O/Al(110) with 17.8 O atoms nm⁻² adsorbed on the originally clean surface, removal of one surface atom as Al(g), periodic surface cell, 0.90 nm² in area by RPBE//r2SCAN+rVV10 (remark: not checked against measurements; a rebuilt layer, which a real surface needn't reach; an upper bound) => removal energy at the easiest site found, with any ligands taken from the surface 3.42 eV
hydroxylated wz-ZnO(0001) slab with a bridging OH surface density of 5.6 nm⁻², reaction HfCl4 → HfCl3* + Cl*, 1.08 nm² of surface per supercell by ωB97M-V//r2SCAN+rVV10 (remark: r2SCAN+rVV10 missed its lab check on barriers; includes a rearrangement of the surface; the polar slab has an unscreened field) => transition-state energy relative to the adsorbed state 0.33 eV
amorphous SiO2 with 4.1 OH per nm², chlorotrimethylsilane adsorbed, 1.45 nm² cell by r2SCAN+rVV10 (remark: one patch of a glass that a learned potential made; the slab has a lower form) => supercell dipole moment change due to adsorption, positive when the positive end points to the vacuum 0.02 e Å, zero-point correction to the adsorption energy, ΔE_ZPE 0.02 eV, adsorption entropy from harmonic vibrational frequencies at 250 °C and 1 bar -155 J/(mol K)
TiSi (No. 62), complex of one Ti atom on an Si site and one Si vacancy by DFT-PBEsol (remark: the same calculation in r2SCAN missed its lab check on diffusion in compounds) => activation energy for migration along [010] 1.39 eV, activation energy Q for diffusion ∥ b, defect formation energy plus migration barrier, stoichiometric compound at 300 °C 6.24 eV
Ta(NH₃)I* → Ta(NH₂)I* + H* on the N-terminated ε-TaN(10-11) surface by rev-vdW-DF2 (remark: this method missed its lab check; the barrier may be too low, as DFT didn't follow the whole path) => E_a from the adsorbed reactant 0.58 eV
As-substituted RuAl(110) (one Al replaced in the terminating Al/Ru plane) by rev-vdW-DF2 (remark: this method missed its lab check on pure metals) => As-on-Al defect formation energy E_f (chemical potentials: gas-phase AsH₃ − 3/2 H₂ for As, elemental solid for Al) -1.09 eV, energy of segregation from the corresponding site 4.2 Å deep to this site (negative if favorable) -0.88 eV
thermal RhAl ALD (substrate: Al/Rh-terminated RhAl(110), pulse sequence: RhCl₃, Al(N(CH₃)₂)3, H₂), doses: 10 Pa for 2 s then 100 Pa for 10 s then 100 Pa for 10 s, with 5 s purges by a mean-field microkinetic model on optB88-vdW//rev-vdW-DF2 (worse than guessing on published processes) (remark: this model missed its lab check; growth from the precursor alone may be false; saturation is unsure, as dense layers rebuild the surface; self-limited growth, off the film's composition; the cycles swing, perhaps falsely, and their mean is taken) => net Al growth per cycle at 100 °C 0.35 atoms/nm², net Rh growth per cycle at 100 °C 0.80 atoms/nm²
wurtzite AlN with 8.33% Zn and 8.33% Ti on the cation sublattice, (0001) film, equibiaxial strain -2%, one SQS realization, cell contents Al₄₀Zn₄Ti₄N₄₈ by r2SCAN+rVV10 => average effective coordination number of Al 4.0, mean Al bond length 1.871 Å, average effective coordination number of Zn 4.0, mean Zn bond length 2.003 Å, average effective coordination number of Ti 4.0, mean Ti bond length 1.907 Å